First-principles data

| Crystal | Symmetry | Method | Remark | ΔH_mix relative to Hf3SSe5 (Cm) and Zr3SSe5 (Cm) [meV per atom] |
|---|---|---|---|---|
| Hf2 S1 Se5 Zr1 | Cm | DFT (LDA) | doubtful: it includes the strain energy of another functional's geometry | -0.701 |